DFT results

Sr2HgGe (space group Fm-3m) by TASK => absorption edge at α = 10 μm⁻¹ 0.765 eV, reflectance at 589 nm 64.22 %, real part of the complex refractive index at 589 nm 2.339, real part of the complex refractive index at 193 nm 1.380